{"compound": "Ir", "space_group": "Fm-3m", "system": "interstitial He atom (He(i)), most stable site, He next to 4 Ir", "method": "DFT-r2SCAN", "smallest ħω of the three localized He modes in a rigid host lattice [meV]": 55, "He vibrational energy ħω (middle of three modes, frozen host lattice) [meV]": 69, "highest of the three localised-mode energies of helium (frozen host) [meV]": 98}